rocksalt zinc(II) oxide / r²SCAN / modulus of rigidity: 75 GPa / Young's modulus: 198 GPa; vs experiment: ZnO (P63mc): Young's modulus 123 GPa (298 K, isotropic average from single-crystal elastic constants); ZnO (wurtzite, P63mc): shear modulus 44 GPa (ceramic)
olivine lithium iron arsenate in Pnma, #62 / r²SCAN+U / modulus of rigidity: 44 GPa / Young's modulus: 114 GPa
Ta2PtAl3 in P63/mmc, #194 / r²SCAN / modulus of rigidity: 120 GPa / Young's modulus: 299 GPa
molybdenum digermanide in P6222, #180 / r²SCAN / modulus of rigidity: 138 GPa / Young's modulus: 328 GPa